Computed values

| compound | space group | system | method | remark | result | expt. |
|---|---|---|---|---|---|---|
| TiNbO4 | No. 119 | (100) surface plane, 5.9 Å thick film | DFT (PBEsol) | - | surface energy per unit area 0.81 J/m2 | - |
| Ag4Br3Cl | No. 221 | - | DFT (PBEsol) | - | atomic volume 22.3 Å^3/atom | - |
| Cu6ZnGe | No. 187 | neutral copper vacancy (V_Cu) (site 1 of 2), relative to the pure elements, supercell of 24 atoms | PET-OMat-S (machine-learned potential) | - | E_f 0.61 eV | - |
| AuInTe2 | R3m | Br substituting for Te (next to 3 Au and 1 In), 1 in 14 | r2SCAN meta-GGA | - | mean dopant-site bond length (CN = 4) 3.218 Å; relative change in mean atomic volume 0.920 % | - |
| beta-brass (CuZn) | - | (110) surface plane, 4.2 Å thick film | DFT (PBE) | - | work function Φ 4.40 eV | - |
| TaMo | No. 65 | - | DFT (PBE) | - | lattice parameter along the a axis 3.233 Å; unit-cell parameter b 4.674 Å; cell parameter along the c axis 4.472 Å; ρ_calc 13.61 g/cm3; ⟨d_NN⟩ 2.759 Å; separation of the closest pair of atoms 2.759 Å | - |
| LiCdC12 | No. 191 | lead substituting for cadmium (Pb_Cd), sublattice concentration 1/4 | vdW-DF-cx | - | density of electronic states g(E) within roughly 0.4 eV on either side of the Fermi level 0.212 states/eV per atom | - |
| In2AlPAs2 | No. 8 | (010) surface plane, 6.2 Å thick film | DFT (PBE) | - | ionization potential 5.14 eV | - |
| P2S3 | C2/m | - | optB86b-vdW | - | calculated E_g 0.00 eV | - |
| Li2SnN2 | No. 164 | - | rVV10 | - | calculated E_g 2.04 eV | - |
| NbSTe | No. 160 | two-dimensional (2D) nanosheet, 3 monolayers | DFT-LDA | doubtful | work function Φ 5.44 eV | - |
| InAlNSb | No. 160 | - | PET-MAD-S 1.6 (machine-learned potential) | - | VRH shear modulus G 25.94 GPa; Hill-averaged Young's modulus 69.11 GPa; elastic constant C11 101.2 GPa; elastic constant C12 46.21 GPa; elastic constant C13 46.73 GPa; elastic constant C33 142.9 GPa | - |
| TiPtSe2Te2 | No. 6 | neutral interstitial titanium (Ti_i), relative to the pure elements, supercell of 24 atoms | r²SCAN+rVV10 | doubtful: it includes the strain energy of another functional's geometry | E_f -0.77 eV | - |
| Cu6AlBi | No. 187 | - | vdW-DF-cx | - | density of electronic states g(E) within roughly 0.4 eV on either side of the Fermi level 0.306 states/eV per atom | - |
| ZrTa2HfN2 | No. 99 | neutral interstitial hafnium (Hf_i), 24-atom host supercell | r2SCAN meta-GGA | - | density of electronic states g(E) within roughly 0.4 eV on either side of the Fermi level 0.568 states/eV per atom | - |
| tetragonal zinc fluoride | - | (001) surface plane, 4.7 Å thick film | DFT (PBEsol) | - | calculated E_g (direct) 3.971 eV | bulk ZnF2 (P42/mnm): band gap = 7.0 eV |